Computed values

thermal ALD of rhodium on (211)-oriented rhodium by sequential exposure to (C5H5)Rh(cod) and O3, doses: 10 Pa for 2 s then 100 Pa for 10 s, with 5 s purges, cod: 1,5-cyclooctadiene by a mean-field microkinetic model on rev-vdW-DF2 (worse than guessing on published processes) (remark: this model missed its lab check; depends on steps whose barriers are unknown; every site acts as a step edge in the model; the precursor already loosens a ligand as it lands; the model has no sink for the precursor's carbon, so any that stays limits growth; crowding rests on a rough rule; saturation is unsure, as dense layers rebuild the surface; no growth of Rh, with solid RhO2 favoured; that may be false, as this functional puts deposition too far uphill) -> net GPC (Rh, 100 °C) 0.00 atoms/nm²